Simulation summary

According to r²SCAN+rVV10, the reaction MoCl5 → MoCl4* + Cl* (opening one of the surface's Si-O bonds) on low-cristobalite SiO2(101) carrying 4.9 surface-bound Cl per nm² (surface cell area 1.63 nm²) has a length of the new Mo-O bond in the product of 1.83 Å and a length of the new Cl-Si bond in the product of 2.02 Å.
At the r²SCAN+rVV10 level, the reaction O-H* + Mo(NMe2)4 → O-Mo(NMe2)3* + HNMe2 (Mo(NMe2)4 = tetrakis(dimethylamido)molybdenum) on a-HfO2 (6.7 OH/nm²) (surface cell area 1.19 nm²) (remark: one patch of a glass that a learned potential made) shows a length of the new Mo-O bond in the product of 1.91 Å.
According to r²SCAN+rVV10, the reaction O-H* + Mo(MeCp)(CO)2(NO) → O-Mo(CO)2(NO)* + MeCpH (Mo(MeCp)(CO)2(NO) = dicarbonyl(methylcyclopentadienyl)(nitrosyl)molybdenum) on a-MoO3 with 4.1 OH/nm² (Mo native oxide model) (surface cell area 1.46 nm²) (remark: a structure isn't fully relaxed; one patch of a glass that a learned potential made) has a length of the new Mo-O bond in the product of 2.08 Å.
At the r²SCAN+rVV10 level, the reaction O-H* + MoCp2H2 → O-MoH(C5H5)2* + H2 (MoCp2H2 = bis(cyclopentadienyl)dihydridomolybdenum) on a-Ta2O5 (4.7 OH/nm²) (surface cell area 1.27 nm²) (remark: a structure isn't fully relaxed; one patch of a glass that a learned potential made; the slab has a lower form) shows a length of the new Mo-O bond in the product of 2.11 Å.
At the r²SCAN+rVV10 level, the reaction Mo(NtBu)2(NMe2)2 → Mo(NtBu)2(NMe2)* + NMe2* (Mo(NtBu)2(NMe2)2 = bis(tert-butylimido)bis(dimethylamido)molybdenum) on model of the native oxide film on cobalt, wurtzite CoO(0001) with bridging OH at a surface density of 5.7 nm⁻² (surface cell area 1.40 nm²) shows a length of the new Mo-O bond in the product of 2.19 Å and a length of the new N-Co bond in the product of 1.99 Å.